Ta3NbHf2C6 (P3m1, trigonal) was studied in r²SCAN, where its crystallographic density D_x equals 12.77 g cm⁻³, its average nearest-neighbor distance equals 2.248 Å, its a-axis lattice constant equals 3.192 Å, its cell parameter along the c axis equals 15.69 Å and its average Hf-site bond length (6 nearest neighbors) equals 2.295 Å.
ZrNb3C3 (R3m, rhombohedral) was studied in r²SCAN, where its crystallographic density D_x equals 7.400 g cm⁻³, its average nearest-neighbor distance equals 2.227 Å, its a-axis lattice constant equals 3.177 Å, its cell parameter along the c axis equals 31.27 Å and its average Zr-site bond length (3 nearest neighbors) equals 2.228 Å.
CaHfF6 (C2/m) was studied in GGA-PBEsol, where its crystallographic density D_x equals 3.609 g cm⁻³, its average nearest-neighbor distance equals 2.031 Å, its a-axis lattice constant equals 10.40 Å, its lattice parameter b equals 6.004 Å, its cell parameter along the c axis equals 6.003 Å and its β (conventional cell) equals 125.3 °.
ZrTaV2Ge2 (P4mm, tetragonal) was studied in r²SCAN, where its crystallographic density D_x equals 9.016 g cm⁻³, its average nearest-neighbor distance equals 2.612 Å, its a-axis lattice constant equals 3.643 Å, its cell parameter along the c axis equals 7.208 Å and its average Zr-site bond length (5 nearest neighbors) equals 2.714 Å.
Within HSE, CdN6 (C2, monoclinic) is found to have a crystallographic density D_x of 2.969 g cm⁻³, an average nearest-neighbor distance of 1.310 Å, an a-axis lattice constant of 13.95 Å, a cell parameter along the c axis of 5.615 Å, a β (conventional cell) of 105.1 ° and an average Cd-site bond length (4 nearest neighbors) of 2.270 Å. Experiment gives CdN6 (Pbca) a density of 3.24 g/cm³.
BaSrMg (Imma) was studied in r²SCAN, where its crystallographic density D_x equals 2.877 g cm⁻³, its average nearest-neighbor distance equals 3.750 Å, its a-axis lattice constant equals 7.380 Å, its lattice parameter b equals 7.981 Å, its cell parameter along the c axis equals 9.770 Å and its average Sr-site bond length (12 nearest neighbors) equals 4.046 Å.
HfTeF2 (R3m, rhombohedral) was studied in HSE, where its crystallographic density D_x equals 8.771 g cm⁻³, its average nearest-neighbor distance equals 2.386 Å, its a-axis lattice constant equals 3.836 Å, its cell parameter along the c axis equals 15.34 Å and its average F-site bond length (6 nearest neighbors) equals 2.290 Å.
Within r²SCAN, SrBe2P2 (P-3m1, trigonal) is found to have a crystallographic density D_x of 3.194 g cm⁻³, an average nearest-neighbor distance of 2.385 Å, an a-axis lattice constant of 3.814 Å, a cell parameter along the c axis of 6.918 Å and an average Be-site bond length (4 nearest neighbors) of 2.270 Å.
RuSi (Cmcm, orthorhombic) was studied in r²SCAN, where its crystallographic density D_x equals 7.293 g cm⁻³, its average nearest-neighbor distance equals 2.356 Å, its a-axis lattice constant equals 3.079 Å, its lattice parameter b equals 9.209 Å, its cell parameter along the c axis equals 4.148 Å and its average Ru-site bond length (5 nearest neighbors) equals 2.433 Å. Experiment gives RuSi (cubic) a density of 8.246 g/cm³.
AgCuAl4 (R-3m, rhombohedral) was studied in r²SCAN, where its crystallographic density D_x equals 4.533 g cm⁻³, its average nearest-neighbor distance equals 2.492 Å, its a-axis lattice constant equals 4.153 Å, its cell parameter along the c axis equals 20.55 Å and its average Ag-site bond length (8 nearest neighbors) equals 2.608 Å.
LiAuO2 (Cmcm, orthorhombic) was studied in r²SCAN, where its crystallographic density D_x equals 7.875 g cm⁻³, its average nearest-neighbor distance equals 2.038 Å, its a-axis lattice constant equals 3.265 Å, its lattice parameter b equals 10.62 Å, its cell parameter along the c axis equals 5.738 Å and its average Li-site bond length (6 nearest neighbors) equals 2.275 Å.
Within r²SCAN, CaZnAl2 (R-3m, rhombohedral) is found to have a crystallographic density D_x of 3.008 g cm⁻³, an average nearest-neighbor distance of 2.724 Å, an a-axis lattice constant of 4.248 Å, a cell parameter along the c axis of 16.89 Å and an average Al-site bond length (3 nearest neighbors) of 2.558 Å.
Within r²SCAN, KRhTe2 (P-3m1, trigonal) is found to have a crystallographic density D_x of 5.834 g cm⁻³, an average nearest-neighbor distance of 2.901 Å, an a-axis lattice constant of 4.100 Å, a cell parameter along the c axis of 7.767 Å and an average K-site bond length (8 nearest neighbors) of 3.599 Å.
ZrMoSe2Te2 (P3m1, trigonal) was studied in r²SCAN+rVV10, where its crystallographic density D_x equals 6.606 g cm⁻³, its average nearest-neighbor distance equals 2.682 Å, its a-axis lattice constant equals 3.661 Å, its cell parameter along the c axis equals 13.00 Å and its average Mo-site bond length (6 nearest neighbors) equals 2.671 Å.
ScIrCu (Cmcm, orthorhombic) was studied in r²SCAN, where its crystallographic density D_x equals 10.43 g cm⁻³, its average nearest-neighbor distance equals 2.610 Å, its a-axis lattice constant equals 4.181 Å, its lattice parameter b equals 9.142 Å, its cell parameter along the c axis equals 5.012 Å and its average Sc-site bond length (15 nearest neighbors) equals 3.028 Å.
Within r²SCAN, chalcopyrite LiInS2 is found to have a crystallographic density D_x of 3.380 g cm⁻³, an average nearest-neighbor distance of 2.448 Å, an a-axis lattice constant of 5.704 Å, a cell parameter along the c axis of 11.23 Å and an average Li-site bond length (4 nearest neighbors) of 2.440 Å. In experiments on LiInS2 (orthorhombic, Pna21), the density is 3.54 g/cm³.